Calculated properties

ruthenium carbide Ru4C (P-3m1, No. 164) | r2SCAN meta-GGA | energy of formation: 0.1 eV/atom